| crystal | space group | theory | result |
|---|---|---|---|
| tetragonal PdCo2Ge2 | P4/mbm | DFT-r2SCAN | average Bader volume per Co atom 11.1 Å^3; average Bader volume per Pd atom 15.9 Å^3; average Bader volume per Ge atom 12.9 Å^3 |
| monoclinic NiLiF4 | C2/m | r²SCAN+U | average Bader volume per Li atom 2.9 Å^3; average Bader volume per Ni atom 7.2 Å^3; average Bader volume per F atom 12.6 Å^3 |